{"formula": "AgPtNiZn", "sg": "I4̄m2, #119", "case": "in the MgPtNiZn lattice", "xc": "HSE12", "magnetic moment per atom [μ_B/atom]": 0.23}
{"formula": "Co₄Si", "sg": "I4/m, #87", "case": "-1.5% axial strain in the [001] direction", "xc": "r²SCAN", "magnetic moment per atom [μ_B/atom]": 1.27}
{"formula": "TiMnTe4", "sg": "P-3m1", "case": "at 1.5 GPa", "xc": "r2SCAN+rVV10", "magnetic moment per atom [μ_B/atom]": 0.51}
{"formula": "Pd4Ni", "sg": "C2/m", "xc": "SOGGA", "remark": "doubtful", "magnetic moment per atom [μ_B/atom]": 0.44}
{"formula": "MoNi4", "sg": "R-3m", "xc": "PBEsol+SOC", "magnetic moment per atom [μ_B/atom]": 0.33}
{"formula": "FeCo₂PdN", "sg": "P4/mmm, #123", "xc": "PBEsol", "magnetic moment per atom [μ_B/atom]": 1.19}
{"formula": "K₂BiRuO₆", "sg": "Fm3̄m, #225", "xc": "BLYP", "magnetic moment per atom [μ_B/atom]": 0.09}
{"formula": "VClBr₃", "sg": "Pmn2₁, #31", "case": "pressure: 2 GPa", "xc": "LDA+U", "magnetic moment per atom [μ_B/atom]": 0.20}